formula; symmetry; method; cell volume per atom [Å³ per atom]
AgNiZn2; P4/mmm; HSE03; 13.9